Computed values

1. diamond cubic Si (Fd-3m), In on Si's site next to interstitial Fe, charge +1, spin 2, about Cs symmetry, nucleus: Si with 3 Si at 2.34 to 2.38 Å, 1 Fe at 2.41 Å and 1 In at 2.65 Å, 2.41 Å from the atom with the most spin, mean of 2 alike: HSE06 hybrid DFT (remark: the isotropic part lacks core polarization) eigenvalue of A(²⁹Si) closest to zero -0.95 MHz, ²⁹Si principal hyperfine coupling constant (intermediate in magnitude) 1.63 MHz, largest-magnitude principal value of the ²⁹Si hyperfine tensor -10.0 MHz
2. 4H-SiC (P63mc), interstitial O next to interstitial O, 4H polytype, charge +1, spin 1/2, about Cs symmetry, nucleus: Si with 1 O at 1.71 Å and 3 C at 1.84 to 1.86 Å, 2.53 Å from the atom with the most spin: HSE06 hybrid DFT (remark: this charge is never the stable one; the isotropic part lacks core polarization) eigenvalue of A(²⁹Si) closest to zero -29.1 MHz, ²⁹Si principal hyperfine coupling constant (intermediate in magnitude) -29.7 MHz, largest-magnitude principal value of the ²⁹Si hyperfine tensor -32.1 MHz
3. beta-Si3N4 (P63/m), interstitial Ta, charge 0, spin 1/2, about S6 symmetry, nucleus: Si with 4 N at 1.73 to 1.74 Å, 5.36 Å from the atom with the most spin, mean of 6 alike: HSE06 hybrid DFT (remark: the isotropic part lacks core polarization) eigenvalue of A(²⁹Si) closest to zero -0.35 MHz, ²⁹Si principal hyperfine coupling constant (intermediate in magnitude) -0.38 MHz, largest-magnitude principal value of the ²⁹Si hyperfine tensor -0.63 MHz
4. α-quartz SiO₂, hydrogen-hafnium pair (Hᵢ–Hf(Si)), charge 0, spin 1/2, about C1 symmetry, nucleus: Si with 4 O at 1.60 to 1.62 Å, 3.7 Å from the atom with the most spin: HSE06 hybrid DFT (remark: this charge is never the stable one; the isotropic part lacks core polarization) eigenvalue of A(²⁹Si) closest to zero -5.12 MHz, ²⁹Si principal hyperfine coupling constant (intermediate in magnitude) -5.44 MHz, largest-magnitude principal value of the ²⁹Si hyperfine tensor -7.79 MHz